Simulation summary

cubic Y4O in Pm-3m, nitrogen-on-oxygen substitution, 1 out of 8
functional: DFT-PBEsol
substitution energy: 2.73 eV

Mg2Ir5B2Ge in P4/mbm, Ga substituting for B, 1 in 8
functional: DFT-PBEsol
substitution energy: 2.19 eV

tetragonal BaIrGe3 in I4mm, lead-on-germanium substitution (4-fold site), 1 out of 15
functional: DFT-r2SCAN
substitution energy: 0.60 eV

tetragonal Ti2Mo2Ru in I4/mmm, magnesium-on-titanium substitution, 1 out of 10
functional: r2SCAN+D3(BJ)-ATM
substitution energy: 1.89 eV

Hf2PtS3Se3, bismuth-on-selenium substitution (site 1 of 3) in a sheet, 1 out of 9
functional: MACE-MPA-0+D3(BJ) (machine-learned potential)
substitution energy: 0.93 eV

triclinic MgZr6N in P-1, hafnium-on-zirconium substitution (14-fold site), 1 out of 18
functional: DFT-PBEsol
substitution energy: 0.09 eV

orthorhombic Na2PdS2 in Cmc21, lead-on-sodium substitution (7-fold site), 1 out of 12
functional: PET-OMat-S+D3(BJ) (machine-learned potential)
substitution energy: 1.56 eV

tetragonal Ru2AlSi in P4/mmm, platinum-on-ruthenium substitution, 1 out of 16
functional: PET-OMat-S (machine-learned potential)
substitution energy: -0.71 eV

Zr2TaWC4 in P2/m, Mo substituting for Ta, 1 in 4
functional: DFT-r2SCAN
substitution energy: 1.58 eV

rhombohedral TiZrCN in R3m, fluorine-on-nitrogen substitution, 1 out of 7
functional: DFT-PBEsol
substitution energy: -0.74 eV

ScZrRuCo in P4mm, La substituting for Sc, 1 in 8
functional: DFT-PBEsol
substitution energy: 1.60 eV

rhombohedral TiCoPtAl in R3m, niobium-on-titanium substitution, 1 out of 8
functional: DFT-r2SCAN
remark: doubtful
substitution energy: 1.29 eV

tetragonal NbRh in P4/mmm, copper-on-rhodium substitution, 1 out of 16
functional: PET-OMat-S (machine-learned potential)
substitution energy: 0.96 eV

hexagonal Mo2S2SeTe in P-6m2, bromine-on-selenium substitution, 1 out of 6
functional: r2SCAN+D3(BJ)
remark: doubtful
substitution energy: 1.19 eV

rhombohedral IrSF in R3m, selenium-on-sulfur substitution, 1 out of 16
functional: DFT-PBEsol
remark: doubtful: it includes the strain energy of another functional's geometry
substitution energy: 0.69 eV

orthorhombic Ti2RuNiGe2 in Pmn21, silicon-on-germanium substitution (next to 1 Ni, 3 Ru and 5 Ti), 1 out of 8
functional: vdW-DF2
remark: doubtful: it includes the strain energy of another functional's geometry
substitution energy: -0.85 eV

orthorhombic SrCu2O3 in Cmmm, tantalum-on-strontium substitution, 1 out of 6
functional: DFT-r2SCAN
substitution energy: 1.31 eV

tetragonal LaMnGe in P4/nmm, indium-on-germanium substitution, 1 out of 8
functional: PET-OMat-S (machine-learned potential)
substitution energy: 1.31 eV

tetragonal Mg2Pt9Ag in P4/mmm, copper-on-magnesium substitution, 1 out of 4
functional: vdW-DF-C09
remark: doubtful: it includes the strain energy of another functional's geometry
substitution energy: 1.99 eV

monoclinic Ta3WCu4Al4 in Cm, niobium-on-tantalum substitution (next to 7 Al, 5 Cu, 1 Ta and 3 W), 1 out of 9
functional: optPBE-vdW
remark: doubtful: it includes the strain energy of another functional's geometry
substitution energy: -0.11 eV

rhombohedral Sc3GaO6 in R-3, lead-on-scandium substitution, 1 out of 12
functional: MACE-MPA-0 (machine-learned potential)
substitution energy: 7.33 eV

SrRu4Sb12 in Im-3, Ga substituting for Sb, 1 in 24
functional: DFT-PBEsol
substitution energy: 0.83 eV

hexagonal Y5Si3 in P63/mcm, gold-on-silicon substitution, 1 out of 12
functional: DFT-HSE06
remark: doubtful: it includes the strain energy of another functional's geometry
substitution energy: 0.78 eV

MgF2 in Pbcn, Ag substituting for Mg, 1 in 8
functional: PET-OMat-S (machine-learned potential)
substitution energy: 7.73 eV